* wurtzite GaAs (P6_3mc), germanium-on-gallium substitution, substitution level 1/24: DFT-PBE (remark: doubtful: it includes the strain energy of another functional's geometry) substitution energy 1.18 eV
* zircon-type LuPO4, yttrium-on-lutetium substitution, substitution level 1/6: DFT-PBE substitution energy -0.19 eV
* ordered GaP0.4As0.6 (Cm), cadmium-on-gallium substitution (site 1 of 5), substitution level 1/15: DFT-PBEsol (remark: doubtful) substitution energy 1.02 eV
* AgAl (R-3m), Au substituting for Ag, 1 in 16: DFT (LDA) (remark: doubtful: it includes the strain energy of another functional's geometry) substitution energy -0.53 eV
* C (Fd-3m), aluminum at a substitutional site, substitution level 1/32: MACE-MPA-0 (machine-learned potential) substitution energy 5.40 eV
* TlSe-type InTlTe2, magnesium-on-thallium substitution, substitution level 1/8: DFT-PBE (remark: doubtful) substitution energy 0.50 eV
* BiSbSe2Br2 (P21/m), S substituting for Se (next to 3 Sb), 1 in 8: PBE+D3(BJ) substitution energy -0.19 eV
* rocksalt HfN (Fm-3m), phosphorus-on-nitrogen substitution, substitution level 1/16: DFT-PBE substitution energy 3.26 eV
* O3-NaTiO2 (R-3m), Co substituting for Ti, 1 in 7: DFT (LDA) (remark: doubtful: it includes the strain energy of another functional's geometry) substitution energy 4.04 eV
* SiO2 (P1), boron-on-silicon substitution (site 1 of 4), substitution level 1/8: DFT-PBE substitution energy 3.99 eV
* Sn2ZrS6, indium-on-tin substitution in a sheet, substitution level 1/6: DFT-PBE substitution energy 0.68 eV
* TiN (I4/mmm), carbon-on-nitrogen substitution, doped at 1 in 16, biaxially strained by +0.75% in the (001) plane: DFT-PBEsol substitution energy 1.79 eV
* Ga4Na (I4/mmm), tungsten-on-sodium substitution, substitution level 1/5: DFT-PBEsol substitution energy 3.10 eV
* YScIn2N4 (Pmmm), Mg substituting for Y, 1 in 4: DFT-PBEsol substitution energy 2.79 eV
* In5BN4P2 (P3m1), silicon-on-indium substitution (site 1 of 5), substitution level 1/15: PET-OMat-S+D3(BJ) (machine-learned potential) substitution energy -1.08 eV
* NiPtSi2 (P4mm), silver-on-platinum substitution, substitution level 1/8: PET-OMat-S (machine-learned potential) substitution energy 2.14 eV
* ScAuO2 (R-3m), lead-on-scandium substitution, substitution level 1/7: DFT-r2SCAN (remark: doubtful: it includes the strain energy of another functional's geometry) substitution energy 7.72 eV
* Ag (Fm-3m), Pd substituting for Ag, 1 in 27: DFT-PBEsol (remark: doubtful: it includes the strain energy of another functional's geometry) substitution energy -0.12 eV
* ordered AlAs0.5Sb0.5 (P-4m2), tellurium-on-arsenic substitution, substitution level 1/8: MACE-MPA-0 (machine-learned potential) substitution energy 0.20 eV
* Al6PAs5 (Pm), magnesium-on-aluminum substitution (site 5 of 6), substitution level 1/12: DFT (LDA) substitution energy 1.07 eV
* Na3SbSeS3 (R3m), titanium-on-antimony substitution, substitution level 1/4: MACE-MPA-0 (machine-learned potential) (remark: doubtful: it relaxed to a cell whose proportions differ from the given one's by over 8%) substitution energy -2.52 eV
* Al5P2As3 (R3m), Si substituting for Al (site 3 of 5), 1 in 15: DFT (LDA) (remark: doubtful: it includes the strain energy of another functional's geometry) substitution energy 1.78 eV
* Si7Ge6Sn (Cm), phosphorus-on-silicon substitution (site 6 of 7), substitution level 1/21: DFT-PBE substitution energy 0.45 eV
* Be2CaGe2 (Cmme), nickel-on-beryllium substitution (4-fold site), substitution level 1/12: revPBE (remark: doubtful: it includes the strain energy of another functional's geometry) substitution energy -0.28 eV
* BiSb3Se6, tin-on-antimony substitution (site 1 of 3) in a sheet, substitution level 1/6: rev-vdW-DF2 (remark: doubtful: it includes the strain energy of another functional's geometry) substitution energy -0.11 eV
* CuTi2 (I4/mmm), molybdenum-on-titanium substitution, substitution level 1/18: optB88-vdW (remark: doubtful: it includes the strain energy of another functional's geometry) substitution energy 0.89 eV
* BiRh2 (Fm-3m), lead-on-bismuth substitution, substitution level 1/8: DFT-r2SCAN substitution energy 0.46 eV
* BiSbSe2Te (Cm), P substituting for Se (site 1 of 4), 1 in 12: PET-OMat-S+D3(BJ) (machine-learned potential) substitution energy 1.19 eV
* VTaC2 (R-3m), Ti substituting for Ta, 1 in 7: PET-MAD-S 1.6 (machine-learned potential) substitution energy -0.80 eV
* ThCr2Si2-type Pd2BaAs2 (I4/mmm), cesium-on-barium substitution, substitution level 1/5: PET-OMat-S (machine-learned potential) substitution energy 2.03 eV
* NbNiSi (F-43m), Pt substituting for Ni, 1 in 8: rVV10 (remark: doubtful: it includes the strain energy of another functional's geometry) substitution energy -0.29 eV
* RuYBa2O6 (Fm-3m), hafnium-on-yttrium substitution, substitution level 1/4: SevenNet-0 (machine-learned potential) substitution energy -1.22 eV